{"compound": "the reaction AlH3* + CuCl* → AlH3Cl* + Cu* on Al/Cu-terminated η2-CuAl(001) (axes b < c < a)", "method": "rev-vdW-DF2", "remark": "a lower path, on which other bonds change too, may exist", "Cu-Cl bond length in the transition state (breaking bond) [angstrom]": 2.15, "aluminum-chlorine distance in the activated complex (bond being formed) [angstrom]": 3.82, "imaginary frequency of the transition state (magnitude, rigid slab) [1/cm]": 35, "q_ads(TS), net Bader charge [e]": -1.34, "ZPVE correction to the forward barrier height [eV]": -0.01}